Simulation summary

* α-PdCl2(110), reaction Pd* + Cl* + H(Me2amd)(g) → Pd(Me2amd)* + HCl(g) (Me2amd = N,N'-dimethylacetamidinate) at a top Pd atom (originally bonded to 4 Cl), 1.55 nm² cell: r2SCAN+rVV10 (remark: not checked against measurements) ΔE_rxn for the ligand-uptake step 0.31 eV
* excess Rh atom in non-crystalline Si4O5N2, charge +1, Fermi level at mid-gap, mean over cells' lowest sites: HSE06 on r2SCAN geometries (remark: not checked against measurements; a learned potential made the glass) solution energy relative to a free rhodium atom -2.14 eV
* otherwise H-covered Si(110), reaction Cl* + H* → HCl(g) (recombinative desorption) at two top atoms that face each other across a trough (Ge-Cl and Ge-H), 1.25 nm² cell: HSE06-D3(BJ)//r2SCAN+rVV10 (remark: not checked against measurements) energy change of reaction, final state = separated products 2.45 eV
* glassy In2O3, O atom (bonded to 3 In; to 4 In without the defect; 3.11 Å from the defect) at interstitial H (charge -1; as a hydroxyl; nearest metals In at 2.5 Å, In at 2.6 Å, In at 2.8 Å, In at 2.9 Å and In at 3.3 Å): DFT (r2SCAN) (remark: such values missed their lab check; a learned potential made the glass; it may ionize in a larger cell; metals trap two of the electrons, and in HSE06 such forms are almost never as stable as charge +1) ¹⁷O C_Q 3.25 MHz, asymmetry ηQ of the quadrupole coupling tensor 0.77
* reaction MoCp2Cl2* → Mo(cyclo[CCHCHCHCH])CpCl2* + H* on Mo(110) precovered with 11.4 H per nm², 1.75 nm² cell: harmonic transition-state theory on optB88-vdW//rev-vdW-DF2 (remark: the same calculation in rev-vdW-DF2 missed its lab check on clean surfaces' barriers; any barrier to entering the layer is left out; may be too fast, as any rise to the separated fragments isn't counted) log10(reaction probability per collision from the gas) at 300 °C, site blocking by the layer ignored 0.0
* a single Pt adatom on W(100): transition-state theory on PBEsol with r2SCAN+rVV10's prefactor (remark: the same calculation in r2SCAN+rVV10 missed its lab check on barriers; the prefactor is assumed, and may be tenfold off) single-path rate of place exchange between adatom and surface atom at 25 °C 2.1e-09 s⁻¹, single-path rate of place exchange between adatom and surface atom at 100 °C 3.3e-05 s⁻¹, single-path rate of place exchange between adatom and surface atom at 250 °C 2.0 s⁻¹, single-path rate of place exchange between adatom and surface atom at 400 °C 880 s⁻¹
* Si(100)-(2×1):F with one F per dimer Si atom, one impact of a neutral 35 eV Ar atom, incident along the normal, aimed at a point 0.1 Å from the highest atom, which is F, on a line that passes 0.11 Å from F 1.5 Å above the top and 0.60 Å from Si at the top, slab at 0 K, at the moment of the greatest force on the projectile: PBEsol on r2SCAN geometries (remark: not checked against measurements; one trajectory, not a mean) potential energy V (zero for the slab at rest with the projectile far away) 15.31 eV
* (101) surface of α-cristobalite SiO2 with a single-silanol density of 4.9 nm⁻², C atom (in C6H13O3V; bonded to 3 H and C; C-C 1.49 Å; one of 2 alike) of the adsorbed product of the step O-VO(OiPr)2* + H → O-VO(OiPr)(OCMe2)* + H2 (earlier: VO(OiPr)3 binds at O-H and loses OiPr as iPrOH), coverage 0.61 per nm²: PBEsol ΔSCF on r2SCAN+rVV10 geometries (remark: its lab check passed, but had no case like this; the product may have lower forms; less sure, as electrons probably drifted into a level that the hole pulls down) C 1s core-level binding energy (CLBE, from the surface's pre-adsorption vacuum level, aligned to one measured peak) 290.67 eV
* gaseous Pt(OH)(dmap), name: (1-dimethylamino-2-propoxo)(hydroxo)platinum: binary-encounter-Bethe (BEB) theory on G0W0 levels//ωB97X-D3(BJ) (remark: not checked against measurements) total electron impact ionisation cross-section at 50 eV 26.9 Å², total electron impact ionisation cross-section at 70 eV 28.6 Å², total electron impact ionisation cross-section at 100 eV 28.1 Å², total electron impact ionisation cross-section at 200 eV 22.7 Å², total electron impact ionisation cross-section at 500 eV 13.5 Å², total electron impact ionisation cross-section at 1000 eV 8.25 Å²
* oxygen interstitial near the interface between orthorhombic Hf0.5Zr0.5O2(100) and amorphous SiO2, 0.4 Å into the orthorhombic Hf0.5Zr0.5O2 from interface 1, bonded to 1 Hf + 2 O at charge +2, bonded to 1 Hf + 1 Si + 1 Zr at charge -2: DFT (r2SCAN) (remark: one site in one model; shallow levels aren't counted; the defect moves or rebonds away from this site) favoured charge state with the Fermi level at the valence band edge of orthorhombic Hf0.5Zr0.5O2 2 e, lowest-energy charge state with the Fermi level at the conduction-band minimum of orthorhombic Hf0.5Zr0.5O2 -2 e
* interfacial diffusion of Au at the Rh(111)/α-Al2O3(0001) coincidence interface with Al termination, matched at 3:1 surface cells, rotated by 30°, Al2O3 strained by -2.2% and -2.2%: DFT (r2SCAN) (remark: this method missed its lab check; an idealized interface; the cell's two interfaces act on each other across the thin layer) migration energy of the Au–vacancy pair on Rh sites along [-101] 1.70 eV, migration energy of the Au–vacancy pair on Rh sites along [1-21] 1.70 eV
* bimolecular gas-phase abstraction step NH2 + Al(CH3)2Cl → NH3 + Al(CH2)(CH3)Cl: CCSD(T)//ωB97X-D3(BJ) (remark: the same calculation in ωB97M-V missed its lab check on activation energies) H(TS) − H(separated reactants) at 298 K on the doublet (S = 1/2) surface -33.0 kJ mol⁻¹
* polar o-phase (Pca21) ZrO2 (001) film with 6 layers of metal ions and vacuum on both sides, polar axis c, 1×2 cell, with 2 × (OH⁻ added on the positive face and H⁺ added on the negative face), doped with 1 Zn for Zr and 1 O vacancy per 53 Å² cell, dopants in the middle layers: r2SCAN+rVV10 (remark: not checked against measurements; the doped film is only metastable) average bond-vector distortion on doping, cation layer 1 counted from the P⁺ face 0.02 Å, average bond-vector distortion on doping, cation layer 2 counted from the P⁺ face 0.04 Å, average bond-vector distortion on doping, cation layer 3 counted from the P⁺ face 0.17 Å, average bond-vector distortion on doping, cation layer 4 counted from the P⁺ face 0.38 Å, average bond-vector distortion on doping, cation layer 5 counted from the P⁺ face 0.56 Å, average bond-vector distortion on doping, cation layer 6 counted from the P⁺ face 0.50 Å
* SiO2 on Si(001), Si dangling bond (backed by three Si, a centre of the Pb family) near the interface, 0.9 Å into the Si from interface 1, total charge 0, reaction: Si-Cl + H2O → Si-OH + HCl: HISS (remark: one path at one site in one model; the products have a lower arrangement; not checked against measurements) reaction energy ΔEr (EFS − EIS) 1.61 eV
* GaN, O_{N}–Vac_{Ga} complex, net spin 1 μB at charge -1 and 0 μB at charge -2: DFT (r2SCAN) (remark: this method missed its lab check) (1-/2-) defect level above the top of the valence band 1.36 eV, (1-/2-) defect level below the bottom of the conduction band 1.00 eV
* amorphous In-Zn oxide (In:Zn = 1:1), Zn atom (bonded to 5 O; 3.96 Å from the defect) at interstitial H (charge -1; as H on metal; nearest metals Zn at 1.6 Å, Zn at 1.7 Å, In at 3.3 Å, Zn at 3.5 Å and In at 3.6 Å): LAK on r2SCAN geometries (remark: such values missed their lab check; a learned potential made the glass; usually not the lowest form at this charge; the sign means little, as η is near 1) ⁶⁷Zn quadrupole coupling C_Q (eQV_zz/h) -19.0 MHz
* a free-standing (111) film of 5 cation layers cut from cubic (Fm-3m) HfO2, with 2 × (O replaced by NH) on each face per 44 Å² cell: r2SCAN+rVV10 (remark: not checked against measurements; the film left that phase as it relaxed, and what it became depends on the search) surface excess energy per unit area, averaged over the top and bottom surfaces and referenced to the crystal and free NH3 and H2O at 0 K 1.935 J m⁻², total energy referenced to the monoclinic (P21/c) bulk crystal and isolated NH3 and H2O at T = 0 K 734.3 meV per cation
* H interstitial close to the Ge(001)/Al2O3 interface, 2.2 Å into the Ge from interface 2, the lower (001) face of Ge against Al2O3, bonded to 1 O at charge +1, bonded to 1 Ge at charge -1: DFT (r2SCAN) (remark: one site in one model; its depth differs with its charge; the same calculation in HSE06 missed its lab check) disproportionation energy U_eff for 2 D^q → D^(q+1) + D^(q−1), q = 0 -1.08 eV
* alpha-quartz GeO2 (P3121), Vac_{Ge} defect, net spin 0 μB at charge 0 and 1 μB at charge -1, in a metastable form at charge -1: DD-r2SCAN + one-dimensional multiphonon theory with HSE06 coupling (remark: one charge is never the lowest (negative U); from an extrapolated curve; such values missed their lab check badly, and real capture can be far faster) electron capture cross section by direct multiphonon emission at room temperature for the defect in charge state 0 3.8e-14 cm²
* an N dangling bond (backed by three Ga) with added F near the interface of SiO2 on the polar faces of GaN, 1.1 Å into the GaN from interface 2, the N face, (000-1), of GaN against SiO2: hybrid DFT (HSE06) (remark: one site in one model; the passivant doesn't stay bonded at the defect; the defect moves or rebonds away from this site; this method missed its lab check) isotropic hyperfine coupling constant A_iso of the 14N nucleus with the most spin density, charge state -1 39.5 MHz
* bilayer of GaSe-type GaInS2 (S-In-Ga-S from the bottom) on HfSe2 in AbC BaaB stacking, sites lettered from the bottom, anions in capitals, strained to a common lattice: HSE06-D3(BJ) on r2SCAN+rVV10 geometries (remark: not checked against measurements; sensitive to the layer spacing, which this method didn't relax) energy relative to AbC AccA stacking 15.63 meV per unit cell
* reaction SiH3Cl* → SiH2Cl* + H* on Si-terminated MnP-type RhSi(011) (axes b < a < c) precovered with 4.4 PF3 per nm², 1.58 nm² cell: RPBE//rev-vdW-DF2 (remark: not checked against measurements; an adsorbed state may be short-lived) ΔrE for separately adsorbed species 0.43 eV
* In-Ga-O in the amorphous phase (In:Ga at. ratio 1:2), Ga atom (bonded to 4 O; 3.54 Å from the defect) at an O vacancy with one H 4.3 Å away (charge +1; as H on metal; the missing O was bonded to 1 In and 2 Ga; the metals nearest to the vacant site are Ga at 1.9 Å, In at 2.0 Å, Ga at 2.3 Å, In at 2.9 Å and Ga at 3.5 Å): DFT (r2SCAN) (remark: such values missed their lab check; a learned potential made the glass) gallium-71 quadrupolar coupling C_Q 12.6 MHz, asymmetry ηQ of the quadrupole coupling tensor 0.82
* In-Zn-O in the amorphous phase (In:Zn at. ratio 1:5), 12 In atoms, defect-free, quenched sample 6: DFT (r2SCAN) (remark: not checked against measurements; a learned potential made the glass) initial-state In 1s XPS shift (std. dev. over atoms) 0.23 eV, lowest In 1s core-electron binding energy (CEBE) shift from the site average in the initial-state picture -0.40 eV, largest upward shift of the In 1s core-level binding energy from its site-averaged value (initial-state model) 0.39 eV
* Ga-Zn-O in the amorphous phase (Ga:Zn at. ratio 5:1), O atom (bonded to 3 Ga; 3.92 Å from the defect) at an O vacancy holding two H (charge 0; as two H on metals; the missing O was bonded to 3 Ga; nearest metals Ga at 1.9 Å, Ga at 2.1 Å, Ga at 2.6 Å, Ga at 3.0 Å and Ga at 3.4 Å): LAK on r2SCAN geometries (remark: such values missed their lab check; a learned potential made the glass) ¹⁷O C_Q 5.20 MHz
* Ru(0001) with one hcp-bound O atom per four top-layer Ru atoms (2×2 periodicity), I atom (bonded to H, and to Ru of the surface) of intact adsorbed HI, coverage 0.99 per nm²: PBEsol ΔSCF on r2SCAN+rVV10 geometries (remark: not checked against measurements; at best metastable, as a reacted form is lower) ΔBE(I 3d5/2) vs. I bonded to H in HI(g) (adsorbate-free surface work function Φ added) -1.57 eV
* In-Zn-O in the amorphous phase (In:Zn at. ratio 1:3), O atom (bonded to 1 In and 3 Zn; 3.53 Å from the defect) at interstitial H (charge -1; as a hydroxyl; nearest metals In at 2.4 Å, In at 2.5 Å, Zn at 2.6 Å, Zn at 2.8 Å and In at 3.0 Å): DFT (r2SCAN) (remark: not checked against measurements; a learned potential made the glass; it may ionize in a larger cell; metals trap two of the electrons, and in HSE06 such forms are almost never as stable as charge +1; without the cell's charged background, about 0.2 eV higher per unit of positive charge; with the core hole its sign may differ) initial-state contribution to the O 1s binding energy shift from the average over O atoms in the defect-free film 0.45 eV, O 1s BE shift (initial state only, same atom, defective minus pristine) 0.00 eV
* homogeneous gas-phase protolytic reaction between SnCl2 and HI producing SnClI and HCl: CCSD(T)//ωB97X-D3(BJ) enthalpy of reaction at 298 K -15.5 kJ mol⁻¹
* the aqueous equilibrium [Ge(H2O)4]²⁺ + C4H4O6²⁻ ⇌ [Ge(C4H4O6)(H2O)] + 3 H2O, ligand, in any protonation state: L-tartrate: r2SCAN-D4/SMD//B3LYP-D4 with 12 explicit outer waters (remark: the same calculation in ωB97M-V/SMD missed its lab check; the method's mean absolute error on like measurements is 2.9 log units) binding constant expressed as log10 K at 25 °C 13.3
* ZB AlN containing 12.5% zinc and 4.17% tungsten (cation basis), stress-free, one quasi-random Al40Zn6W2N48 cell: HSE06 on r2SCAN+rVV10 geometries (remark: this method missed its lab check) theoretical Eg (counting any defect levels) 1.87 eV
* Ga-Zn-O in the amorphous phase (Ga:Zn at. ratio 1:2), Ga atom (bonded to 4 O; 3.87 Å from the defect) at interstitial H (charge -1; as H on metal; nearest metals Zn at 1.6 Å, Zn at 1.8 Å, Ga at 3.2 Å, Ga at 3.4 Å and Zn at 3.5 Å): HSE06 on r2SCAN geometries (remark: such values missed their lab check; a learned potential made the glass; usually not the lowest form at this charge; includes a lasting rearrangement of the glass) gallium-71 quadrupolar coupling C_Q 14.7 MHz
* P42/mnm SnO2 with [I_O] = 1.7×10²¹ cm⁻³ (3.12% of O sites), periodic array of neutral dopants, at the undoped r2SCAN lattice, site symmetry m, no spin-orbit coupling: DFT (r2SCAN) (remark: the same calculation in HSE06 missed its lab check; the host is distorted throughout the cell; another form is close in energy, and other methods may prefer it) theoretical energy gap change due to doping, between the band edges of host character 0.268 eV